Formula, Space group, System, Theory, net magnetic moment μ [Bohr magnetons per atom]
Mg4NiO5, C2/m, spins parallel, PBEsol+U, 0.20